Simulation summary

| crystal | space group | system | functional | remark | result |
|---|---|---|---|---|---|
| C6HF5O | Cc | -1% uniaxial strain along [100] | PBEsol0 | - | computed band gap Eg 4.98 eV |
| K2NaLaF6 | No. 87 | - | HSE06 | - | average volume per atom 18.2 Å^3/atom |
| C3ClN | No. 11 | - | HSE06+D3 | - | lattice parameter a 5.031 Å; b-axis length 6.277 Å; lattice constant c 6.072 Å; ρ 1.487 g/cm3; avg. NN distance rNN 1.266 Å; conventional unit-cell parameter β 95.42 degrees |
| MgPbZn2Se2S2 | No. 8 | - | PET-OMat-S+D3(BJ) (machine-learned potential) | - | softest optical mode frequency at q = 0 (negative if unstable) 27.64 1/cm |
| Cr2Ir | Fd-3m | -0.5% biaxial strain in the (001) plane | r2SCAN | - | computed band gap Eg 0.00 eV |
| simple cubic elemental silicon | - | +1.5% equibiaxial strain in (001) | AM05 | doubtful: the k-mesh, or the interpolation on it, may be too coarse | strain energy per atom 7.450 meV per atom; half-trace of the in-plane stress tensor (compression negative) 4.371 GPa |
| Sn3P4 | No. 215 | cell parameters taken from Ge3P4 | r2SCAN | - | avg. NN distance rNN 2.459 Å; average nearest-neighbor distance at the 4-coordinate Sn site 2.459 Å |
| CdZrN2 | No. 141 | under uniaxial strain of +1% in the [001] direction | PBEsol | - | computed band gap Eg 0.53 eV |
| Hg3Be2Se4Te | No. 160 | - | HSE06 | - | E_f -0.36 eV/atom |
| CaZn3Se3Te | R3m | - | PBEsol | - | softest optical mode frequency at q = 0 (negative if unstable) 12.18 1/cm |
| Sc5CuSe6S2 | R3m | -1% biaxial strain in the (0001) plane | PBEsol | - | average volume per atom 22.4 Å^3/atom |
| NbIr2Co | No. 40 | cell parameters taken from WIr2Co | PBEsol | - | electronic DOS in a window of about ±0.2 eV centered on the Fermi energy 0.570 states/eV per atom; G_Hill 184.4 GPa; VRH-averaged elastic modulus E 471.5 GPa; Poisson's ratio (Voigt–Reuss–Hill average) 0.279; aggregate compressional wave velocity VP 6.014 km s⁻¹; speed of sound (shear waves, polycrystal) 3.331 km s⁻¹ |
| Y2Pd3ZnSi4 | No. 115 | -1% equibiaxial strain in (001) | r2SCAN+D3(BJ) | doubtful | strain energy per atom 0.295 meV per atom |
| In2Se5 | Cc | -3% uniaxial strain along [100], other dimensions held | r2SCAN+D3(BJ) | - | directionally averaged hole effective mass (harmonic mean) 1.090 m_0; strain energy per atom 4.740 meV per atom; applied uniaxial stress (σ > 0 for tension) -1.824 GPa |
| Mo4CrSi3 | No. 140 | - | MACE-MPA-0 (machine-learned potential) | - | E_f -0.40 eV/atom |
| C6H5ClN2O2 | Pc | at 1 GPa | mTASK | - | computed direct gap Eg,dir 2.128 eV |